Calculations on an O atom (of a hydroxyl; neighbours Ga at 1.88 Å (which has 4 O), Ga at 1.88 Å (5 O); H at 1.015 Å; 1.01 Å from the defect) at interstitial H (charge -1; as a hydroxyl; nearest metals Ga at 2.4 Å, Ga at 2.4 Å, Ga at 2.5 Å, Ga at 3.0 Å and Ga at 3.2 Å) in non-crystalline Ga2O3 with LAK ΔSCF on r²SCAN geometries (remark: a learned potential made the glass; metals trap two of the electrons; without the cell's charged background, about 0.2 eV higher per unit of positive charge) yield an O 1s binding energy relative to the average for oxygen in the defect-free film of 1.58 eV.

With RPBE//r²SCAN+rVV10, we obtain for the removal of one surface atom as NH3(g) on (0001) face of β-Si3N4 (6.0 OH + 6.0 NH per nm²) after adsorption of 1.3 HCl per nm² (lateral cell area of 1.50 nm²) (remark: not checked against measurements; a rebuilt layer, which a real surface needn't reach; an upper bound; the starting surface has a lower form) an E_rem, lowest value among the sites found, any ligands sourced from the surface of 2.69 eV.

Calculations on substitutional palladium on an tungsten site in a-W4N (avg. over sites) with RPBE on r²SCAN geometries (remark: not checked against measurements; a learned potential made the glass; only 2 sites gave a value; sites were chosen for an easy hop of the host's atom) yield an attractive interaction energy with a neighbouring W vacancy (negative if repulsive) of 0.17 eV and a vacancy-assisted diffusion activation energy measured from the W self-diffusion value (difference of migration barriers, less the binding to the vacancy) of -0.48 eV.

Calculations on an O atom (bonded to 2 In, 1 Ga and 1 Zn; 2.99 Å from the defect) at an O vacancy with one H 3.1 Å away (charge -1; as H on metal; the missing O was bonded to 1 In, 1 Ga and 2 Zn; the metals nearest to the vacant site are In at 1.7 Å, In at 2.1 Å, Zn at 2.2 Å, Ga at 2.7 Å and Zn at 3.2 Å) in non-crystalline In–Ga–Zn oxide with [In]:[Ga]:[Zn] = 1:1:2 with HSE06 on r²SCAN geometries (remark: such values missed their lab check; a learned potential made the glass; metals trap two of the electrons, and in HSE06 such forms are almost never as stable as charge +1; includes a lasting rearrangement of the glass) yield a NQCC C_Q for ¹⁷O of -2.89 MHz.